DFT results

Formula; Symmetry; Method; Electronic permittivity by r2SCAN
Li2B2O3F2; #4; r2SCAN; 2.33